With HSE06-D3(BJ)//r2SCAN+rVV10, we obtain for the etch step (*NH)(*O)2SiF + HF(g) → (*O)2SiF2···*NH2 (HF adding across the Si-N back bond; NH in place of one of the site's O neighbours) on SiO2(101) (α-cristobalite) with a surface hydroxyl density of 4.9 nm⁻² in the form of single silanols (1.63 nm² surface cell) (remark: r2SCAN+rVV10 missed its lab check on barriers) an activation barrier (from the adsorbed state) of 1.10 eV, a transition-state energy (relative to the separated reactants) of 0.65 eV and a reverse barrier of 1.00 eV.